Within r2SCAN, NbCu3 (P4/mmm) is found to have a calculated bandgap of 0.00 eV.

InGaP2 (#156) (uniaxial strain ε = -0.75% along [1-100]) was studied in r2SCAN, where its calculated bandgap equals 1.02 eV. Experimentally, unstrained Ga0.5In0.5P (alloy, F-43m) has a band gap of 1.9 eV (298 K, direct, random alloy (disordered Ga/In)).

Si2CGe (#25) (uniaxial strain ε = -0.75% along [010]) was studied in r2SCAN, where its calculated bandgap equals 0.00 eV.

Within ωB97X, KRb3Pt2H4 (P-4m2) (-1.6% uniaxial strain along [100]) is found to have a calculated bandgap of 6.82 eV.

Within MVS, W2Cu3Zn (P4/mmm) is found to have a calculated bandgap of 0.00 eV.

Within r2SCAN, Hg6Se5Te (#156) is found to have a calculated bandgap of 0.00 eV.

Within PBE0, Rb2Cd2SnTe4 (#12) (in the unit cell of Cs2Cd2SnTe4) is found to have a calculated bandgap of 2.23 eV.

Within HSE06, Ag3SbS2Se2 (#5) is found to have a calculated bandgap of 1.00 eV.

Ba3PtO4 (#139) (+0.5% isotropic strain within the (001) plane) was studied in PBEsol, where its calculated bandgap equals 1.72 eV.

Within HSE06, KGaGe (#194) is found to have a calculated bandgap of 0.73 eV.

Within HSE06, Al4SiGe3O14 (R-3m) is found to have a calculated bandgap of 4.49 eV.

Within PBEsol, Hg3Sn2Se2Te3 (#160) is found to have a calculated bandgap of 0.00 eV.

Within HSE12s+SOC, CaHfGa (#129) is found to have a calculated bandgap of 0.00 eV.

Pt8Ag (I4/mmm) was studied in rev-vdW-DF2, where its calculated bandgap equals 0.00 eV.

CaMgRb2I6 (#6) was studied in r2SCAN+rVV10, where its calculated bandgap equals 3.49 eV.

AlSc2In (Pmmm) (on the lattice of MgSc2In) was studied in MS-B86bl, where its calculated bandgap equals 0.00 eV.

Within HSEsol, InGa3NAs3 (#6) is found to have a calculated bandgap of 0.00 eV.

Within HISS, Sc2TiN2 (#71) (in the unit cell of Sc2ZrN2) is found to have a calculated bandgap of 0.00 eV.

Rb2InScS4 (P2/m) was studied in DD-RSH-CAM+SOC, where its calculated bandgap equals 3.06 eV.

MnP-type NiSi (Pnma) (+1% biaxial strain in the (100) plane) was studied in HSE06, where its calculated bandgap equals 0.00 eV. Measurements on unstrained NiSi (Pnma) find a band gap of 0 eV (metallic, no gap).

AgSnGaF6 (#149) (under 10 GPa) was studied in DD-r2SCANH, where its calculated bandgap equals 4.85 eV.

AgNiIn2Bi2 (#22) was studied in LAK, where its calculated bandgap equals 0.00 eV.

CsNbOBrCl3 (P1) (on the lattice of CsVOBrCl3) was studied in DD-r2SCANH, where its calculated bandgap equals 4.75 eV.

Within HSE06, CrMoPt4 (#123) is found to have a calculated bandgap of 0.00 eV.